## Pd6MoSi6 (P6/mmm)
PET-OMat-S (machine-learned potential) results
frequency of the lowest Γ-point optical mode (negative values denote imaginary frequencies): -106.3 cm^-1